When the (102) Fe5B3 surface (I4/mcm, no. 140) is calculated with r²SCAN, the γ_surf is 2.56 J/m2.

We ran r2SCAN+rVV10 on a (11-1) slab of dithallium tritelluride (Tl2Te3) (C2/c, no. 15) and found that its γ_surf is 0.31 J/m2.